First-principles data

## layered hexagonal Al0.67Sc0.33N doped with 8.33 cat% Gd, held flat, relaxed lattice parameters and positions (zero stress), one Al28Sc16Gd4N48 SQS, no configurational averaging
r2SCAN+rVV10 results
ECN(N): 4.3
mean bond length of nitrogen atoms: 2.038 Å